DFT results

amorphous InGaZnO4 of low density (4.75 g/cm³), O atom (neighbours Ga at 1.81 Å (which has 4 O), Zn at 1.86 Å (3 O), Ga at 1.99 Å (3 O); 2.67 Å from the defect) at an O vacancy holding two H (charge 0; as two H on metals; the missing O was bonded to 1 Ga and 2 Zn; nearest metals Ga at 1.8 Å, Zn at 2.0 Å, Zn at 2.8 Å, In at 2.9 Å and Ga at 3.7 Å); HSE06 ΔSCF on r2SCAN geometries (remark: not checked against measurements; a learned potential made the glass); ΔBE(O 1s) relative to the O mean in the defect-free film: 0.63 eV
amorphous indium zinc oxide with an atomic In:Zn ratio of 1:2, O atom (neighbours Zn at 1.99 Å (which has 4 O), In at 2.14 Å (6 O), In at 2.17 Å (6 O), In at 2.17 Å (5 O)), pristine, quenched model 1; r2SCAN ΔSCF (remark: not checked against measurements; a learned potential made the glass); ΔBE(O 1s) relative to the O mean in the defect-free film: 0.24 eV